formula & system & theory & remark & lg(k_des/s⁻¹), molecular desorption, T = 250 °C & lg(k_des/s⁻¹), molecular desorption, T = 400 °C \\
\hline
a-SiO2 (4.1 OH/nm²) & MoF6 adsorbed on a full inhibitor layer of (dimethylamino)trimethylsilane (bound by SiMe3(NMe2) + H* → SiC3H9* + C2H7N; 2.8 per nm²), 1.45 nm² periodic slab model & transition-state theory on optB88-vdW//r2SCAN+rVV10 & not checked against measurements; one patch of a glass that a learned potential made; the slab has a lower form; with estimated vibrations & 12.4 & 13.1 \\